Calculated properties

When a 180° domain wall of (100) orientation in HfO<sub>2</sub> in its polar orthorhombic Pca2_1 structure (tetragonal pattern retained, half-cell shift of the polar layers, ε<sub>a</sub> = 0% and ε<sub>b</sub> = -1.5% normal to the polar axis) is calculated with r²SCAN+rVV10, the d<sub>mean</sub>(Hf) inside a domain is 2.137 Å, the average bond length of Hf at the domain wall is 2.147 Å and the ⟨d(Hf)⟩, saddle point of wall motion is 2.131 Å. We ran r²SCAN+rVV10 on a 180° domain wall of (010) orientation in Hf<sub>0.750</sub>Ti<sub>0.250</sub>O<sub>2</sub> in its polar orthorhombic Pca2_1 structure (opposite tetragonal pattern on the two sides, polar layers in registry, local Pbca structure, one random alloy configuration, 168-site supercell) and found that its d<sub>mean</sub>(Hf) inside a domain is 2.139 Å, its d<sub>mean</sub>(Ti) inside a domain is 2.053 Å, its average bond length of Hf at the domain wall is 2.139 Å and its average bond length of Ti at the domain wall is 2.065 Å. We ran r²SCAN+rVV10 on a 180° domain wall of (010) orientation in Hf<sub>0.944</sub>Si<sub>0.056</sub>O<sub>2</sub> in its polar orthorhombic Pca2_1 structure (tetragonal component conserved, polar layers matched across the boundary, one sample of random alloy disorder on 216 sites) and found that its d<sub>mean</sub>(Hf) inside a domain is 2.142 Å, its d<sub>mean</sub>(Si) inside a domain is 1.791 Å and its average bond length of Hf at the domain wall is 2.195 Å. When the 180° domain wall on (100) in polar orthorhombic (Pca21) Hf0.5Zr0.5O2 (with the tetragonal pattern kept and the polar layers shifted by half a cell, cations ordered in planes that alternate along c, at -3% biaxial strain across the polar axis) is calculated with r²SCAN+rVV10, the d<sub>mean</sub>(Hf) inside a domain is 2.118 Å, the d<sub>mean</sub>(Zr) inside a domain is 2.134 Å, the average bond length of Hf at the domain wall is 2.160 Å, the average bond length of Zr at the domain wall is 2.174 Å, the ⟨d(Hf)⟩, saddle point of wall motion is 2.151 Å and the ⟨d(Zr)⟩, saddle point of wall motion is 2.169 Å.